Simulation summary

Q: What does transition-state theory on HSE06-D3(BJ)//r²SCAN+rVV10 give for H2 adsorbed on a full inhibitor layer of acetic acid (bound by AcOH + NH2* → C2H3O2* + NH3; 4.3 per nm²) on a-Si3N4 with 4.3 NH2/nm² and 4.3 NH/nm² (1.16 nm² periodic slab model) (remark: r2SCAN+rVV10 missed its lab check on layers' densities and losses; one patch of a glass that a learned potential made; the slab has a lower form)?
A: The Arrhenius parameter Ea of molecular desorption at 250 °C is 0.01 eV, the base-10 logarithm of the rate constant for desorption of the intact molecule in s⁻¹ at 150 °C is 12.5, the base-10 logarithm of the rate constant for desorption of the intact molecule in s⁻¹ at 250 °C is 12.5, the base-10 logarithm of the rate constant for desorption of the intact molecule in s⁻¹ at 350 °C is 12.5 and the base-10 logarithm of the rate constant for desorption of the intact molecule in s⁻¹ at 450 °C is 12.5.

Task: estimate the transition-state theory on rev-vdW-DF2//r²SCAN+rVV10 result for bis(tert-butylimido)bis(dimethylamido)molybdenum adsorbed on a full inhibitor layer of aniline (bound by aniline → C6H6N* + ½ H2; 2.0 per nm²) on bare W(110) (1.48 nm² cell) (remark: not checked against measurements; with estimated vibrations).
Answer: Arrhenius parameter Ea of molecular desorption at 250 °C 0.84 eV, base-10 logarithm of the rate constant for desorption of the intact molecule in s⁻¹ at 150 °C 9.6, base-10 logarithm of the rate constant for desorption of the intact molecule in s⁻¹ at 250 °C 11.6 and base-10 logarithm of the rate constant for desorption of the intact molecule in s⁻¹ at 350 °C 12.9

Q: What does transition-state theory on HSE06-D3(BJ)//r²SCAN+rVV10 give for bis(ethylcyclopentadienyl)ruthenium adsorbed on a full inhibitor layer of bis(dimethylamino)dimethylsilane (bound by SiMe2(NMe2)2 + H* → SiC4H12N* + C2H7N; 0.7 per nm²) on SiOCH model surface of methylated a-SiO2 (2.8 Si-CH3/nm², 1.4 OH/nm²) (1.45 nm² periodic slab model) (remark: not checked against measurements; one patch of a glass that a learned potential made; the slab may have a lower form; with estimated vibrations)?
A: The Arrhenius parameter Ea of molecular desorption at 250 °C is 0.75 eV, the base-10 logarithm of the rate constant for desorption of the intact molecule in s⁻¹ at 150 °C is 9.2, the base-10 logarithm of the rate constant for desorption of the intact molecule in s⁻¹ at 250 °C is 11.0 and the base-10 logarithm of the rate constant for desorption of the intact molecule in s⁻¹ at 350 °C is 12.1.

Q: What does transition-state theory on r²SCAN+rVV10 give for dicarbonyl(methylcyclopentadienyl)(nitrosyl)molybdenum adsorbed on a full inhibitor layer of acetic acid (bound by AcOH → C2H3O2* + ½ H2; 5.6 per nm²), less one molecule per cell, on clean TiN(100) (1.78 nm² periodic slab model) (remark: not checked against measurements; its electronic state is in doubt; with estimated vibrations)?
A: The Arrhenius parameter Ea of molecular desorption at 250 °C is 1.32 eV, the log10(A_des / s⁻¹) for molecular desorption at 250 °C is 20.5, the base-10 logarithm of the rate constant for desorption of the intact molecule in s⁻¹ at 150 °C is 4.8, the base-10 logarithm of the rate constant for desorption of the intact molecule in s⁻¹ at 250 °C is 7.8 and the base-10 logarithm of the rate constant for desorption of the intact molecule in s⁻¹ at 350 °C is 9.8.

Q: What does transition-state theory on r²SCAN+rVV10 give for Mo(CO)6 adsorbed on a full inhibitor layer of 2,2,6,6-tetramethyl-3,5-heptanedione (enol) (bound by Hthd → C11H19O2* + ½ H2; 1.3 per nm²), less one molecule per cell, on bare molybdenum(110) (1.54 nm² periodic slab model) (remark: not checked against measurements; the adsorbed molecule has taken so much charge that it has all but reacted; with estimated vibrations)?
A: The Arrhenius parameter Ea of molecular desorption at 250 °C is 5.50 eV, the log10(A_des / s⁻¹) for molecular desorption at 250 °C is 20.5, the base-10 logarithm of the rate constant for desorption of the intact molecule in s⁻¹ at 150 °C is -44.9, the base-10 logarithm of the rate constant for desorption of the intact molecule in s⁻¹ at 250 °C is -32.4 and the base-10 logarithm of the rate constant for desorption of the intact molecule in s⁻¹ at 350 °C is -23.9.

Task: estimate the transition-state theory on rev-vdW-DF2//r²SCAN+rVV10 result for dicarbonyl(methylcyclopentadienyl)(nitrosyl)molybdenum adsorbed on bare cobalt(0001) (0.84 nm² periodic slab model) (remark: this method missed its lab check on desorption).
Answer: Arrhenius parameter Ea of molecular desorption at 250 °C 3.06 eV, base-10 logarithm of the rate constant for desorption of the intact molecule in s⁻¹ at 150 °C -16.0, base-10 logarithm of the rate constant for desorption of the intact molecule in s⁻¹ at 250 °C -9.0, base-10 logarithm of the rate constant for desorption of the intact molecule in s⁻¹ at 350 °C -4.3 and base-10 logarithm of the rate constant for desorption of the intact molecule in s⁻¹ at 450 °C -0.9

Q: What does transition-state theory on ωB97M-V//r²SCAN+rVV10 give for Mo(CO)6 adsorbed on a full inhibitor layer of ethanethiol (bound by EtSH + OH* → C2H5S* + H2O; 4.5 per nm²) on a-Al2O3 with an OH site density of 7.2 sites/nm² (1.11 nm² periodic slab model) (remark: not checked against measurements; one patch of a glass that a learned potential made; the slab has a lower form; with estimated vibrations)?
A: The Arrhenius parameter Ea of molecular desorption at 250 °C is 0.44 eV, the base-10 logarithm of the rate constant for desorption of the intact molecule in s⁻¹ at 150 °C is 11.1, the base-10 logarithm of the rate constant for desorption of the intact molecule in s⁻¹ at 250 °C is 12.2 and the base-10 logarithm of the rate constant for desorption of the intact molecule in s⁻¹ at 350 °C is 12.8.

Task: estimate the transition-state theory on r²SCAN+rVV10 result for HfI4 adsorbed on a full inhibitor layer of pyridine (bound by pyridine → C5H4N* + ½ H2; 4.7 per nm²), less one molecule per cell, on bare Cu(111) (1.48 nm² cell) (remark: not checked against measurements; the inhibitors move aside, over an unknown barrier; with estimated vibrations).
Answer: Arrhenius parameter Ea of molecular desorption at 250 °C 1.61 eV, log10(A_des / s⁻¹) for molecular desorption at 250 °C 18.2, base-10 logarithm of the rate constant for desorption of the intact molecule in s⁻¹ at 150 °C -1.0, base-10 logarithm of the rate constant for desorption of the intact molecule in s⁻¹ at 250 °C 2.7 and base-10 logarithm of the rate constant for desorption of the intact molecule in s⁻¹ at 350 °C 5.2

Task: estimate the transition-state theory on r²SCAN+rVV10 result for Hf(NO3)4 adsorbed on AlN(0001) with every outermost Al atom capped, 75% by NH2 and 25% by NH3 (1.00 nm² periodic slab model) (remark: not checked against measurements; the adsorbed molecule has a nearly broken bond; the polar slab has an unscreened field).
Answer: Arrhenius parameter Ea of molecular desorption at 250 °C 0.76 eV, log10(A_des / s⁻¹) for molecular desorption at 250 °C 19.8, base-10 logarithm of the rate constant for desorption of the intact molecule in s⁻¹ at 150 °C 10.7 and base-10 logarithm of the rate constant for desorption of the intact molecule in s⁻¹ at 250 °C 12.5

Q: What does transition-state theory on r²SCAN+rVV10 give for MoF6 adsorbed on a-HfO2 with an OH site density of 6.7 sites/nm² (1.19 nm² periodic slab model) (remark: not checked against measurements; includes a rearrangement of the surface; one patch of a glass that a learned potential made)?
A: The Arrhenius parameter Ea of molecular desorption at 250 °C is 2.49 eV, the log10(A_des / s⁻¹) for molecular desorption at 250 °C is 17.5, the base-10 logarithm of the rate constant for desorption of the intact molecule in s⁻¹ at 150 °C is -12.2, the base-10 logarithm of the rate constant for desorption of the intact molecule in s⁻¹ at 250 °C is -6.5, the base-10 logarithm of the rate constant for desorption of the intact molecule in s⁻¹ at 350 °C is -2.7 and the base-10 logarithm of the rate constant for desorption of the intact molecule in s⁻¹ at 450 °C is 0.1.

Q: What does transition-state theory on r²SCAN+rVV10 give for HfCl4 adsorbed on a full inhibitor layer of bis(dimethylamino)dimethylsilane (bound by SiMe2(NMe2)2 + H* → SiC4H12N* + C2H7N; 1.9 per nm²) on model Ru native oxide: disordered RuO2 overlayer on Ru(0001), 3.8 OH per nm² (1.57 nm² periodic slab model) (remark: not checked against measurements; one patch of a glass that a learned potential made; with estimated vibrations)?
A: The Arrhenius parameter Ea of molecular desorption at 250 °C is 0.64 eV, the log10(A_des / s⁻¹) for molecular desorption at 250 °C is 18.7, the base-10 logarithm of the rate constant for desorption of the intact molecule in s⁻¹ at 150 °C is 11.1 and the base-10 logarithm of the rate constant for desorption of the intact molecule in s⁻¹ at 250 °C is 12.6.

Q: What does transition-state theory on r²SCAN+rVV10 give for NH3 adsorbed on bare Ru(0001) (1.01 nm² cell)?
A: The Arrhenius parameter Ea of molecular desorption at 250 °C is 1.17 eV, the log10(A_des / s⁻¹) for molecular desorption at 250 °C is 15.5, the base-10 logarithm of the rate constant for desorption of the intact molecule in s⁻¹ at 150 °C is 1.5, the base-10 logarithm of the rate constant for desorption of the intact molecule in s⁻¹ at 250 °C is 4.2, the base-10 logarithm of the rate constant for desorption of the intact molecule in s⁻¹ at 350 °C is 6.0 and the base-10 logarithm of the rate constant for desorption of the intact molecule in s⁻¹ at 450 °C is 7.3.

Task: estimate the transition-state theory on optB88-vdW//r²SCAN+rVV10 result for HfCl4 adsorbed on a full inhibitor layer of butanethiol (bound by BuSH + OH* → C4H9S* + H2O; 3.0 per nm²), less one molecule per cell, on hydroxylated monoclinic ZrO2(-111) facet bearing 4.5 bridging OH groups per square nanometer (1.33 nm² periodic slab model) (remark: not checked against measurements; with estimated vibrations).
Answer: Arrhenius parameter Ea of molecular desorption at 250 °C 2.45 eV, base-10 logarithm of the rate constant for desorption of the intact molecule in s⁻¹ at 150 °C -11.9, base-10 logarithm of the rate constant for desorption of the intact molecule in s⁻¹ at 250 °C -6.3 and base-10 logarithm of the rate constant for desorption of the intact molecule in s⁻¹ at 350 °C -2.5

Task: estimate the transition-state theory on r²SCAN+rVV10 result for HfI4 adsorbed on a-TiO2 with an OH site density of 4.1 sites/nm² (1.46 nm² periodic slab model) (remark: not checked against measurements; one patch of a glass that a learned potential made).
Answer: Arrhenius parameter Ea of molecular desorption at 250 °C 2.13 eV, log10(A_des / s⁻¹) for molecular desorption at 250 °C 18.6, base-10 logarithm of the rate constant for desorption of the intact molecule in s⁻¹ at 150 °C -6.8, base-10 logarithm of the rate constant for desorption of the intact molecule in s⁻¹ at 250 °C -2.0, base-10 logarithm of the rate constant for desorption of the intact molecule in s⁻¹ at 350 °C 1.3 and base-10 logarithm of the rate constant for desorption of the intact molecule in s⁻¹ at 450 °C 3.7

Task: estimate the transition-state theory on r²SCAN+rVV10 result for HfCl4 adsorbed on a full inhibitor layer of aniline (bound by aniline + OH* → C6H6N* + H2O; 3.9 per nm²) on amorphous Ta2O5 with 4.7 OH per nm² (1.27 nm² cell) (remark: not checked against measurements; one patch of a glass that a learned potential made; the slab has a lower form; with estimated vibrations).
Answer: Arrhenius parameter Ea of molecular desorption at 250 °C 0.62 eV, log10(A_des / s⁻¹) for molecular desorption at 250 °C 17.5, base-10 logarithm of the rate constant for desorption of the intact molecule in s⁻¹ at 150 °C 10.0, base-10 logarithm of the rate constant for desorption of the intact molecule in s⁻¹ at 250 °C 11.5 and base-10 logarithm of the rate constant for desorption of the intact molecule in s⁻¹ at 350 °C 12.4

Task: estimate the transition-state theory on ωB97M-V//r²SCAN+rVV10 result for RuO4 adsorbed on a-MoO3 with 4.1 OH/nm² (Mo native oxide model) (1.46 nm² periodic slab model) (remark: not checked against measurements; one patch of a glass that a learned potential made).
Answer: Arrhenius parameter Ea of molecular desorption at 250 °C 0.41 eV, base-10 logarithm of the rate constant for desorption of the intact molecule in s⁻¹ at 150 °C 10.7, base-10 logarithm of the rate constant for desorption of the intact molecule in s⁻¹ at 250 °C 11.6, base-10 logarithm of the rate constant for desorption of the intact molecule in s⁻¹ at 350 °C 12.3 and base-10 logarithm of the rate constant for desorption of the intact molecule in s⁻¹ at 450 °C 12.7